According to DFT (LDA), TaCoNiGa in F-43m, no. 216 has a V/N of 12 Å3/atom.
At the vdW-DF2 level, Cd4ZnS5 in R3m, no. 160 shows an effective mass of electrons of 0.13 mₑ.
At the PET-OMat-S (machine-learned potential) level, Cr3RuAl4 in P4/mmm, no. 123 shows a formation energy from the elements of -0.2 eV per atom.
According to PET-OMAD-S (machine-learned potential), SnPTe3 in P-1, no. 2 has a bulk modulus of 26 GPa.